First-principles data

| Compound | Symmetry | Theory | Surface energy [J/m2] |
|---|---|---|---|
| (010)-oriented orthorhombic Cu2 Ge1 Se2 Te1 surface | No. 44 | DFT (r2SCAN) | 0.35 |
| (001)-oriented triclinic NH4Mo3S6·NH3 surface | No. 2 | r²SCAN+rVV10 | 0.27 |